Computed values

When MgAg2SnS4 (P-42m) (under biaxial strain of -1% in the (001) plane) is calculated with DFT-PBEsol, the volume per atom is 23.1 Å3/atom.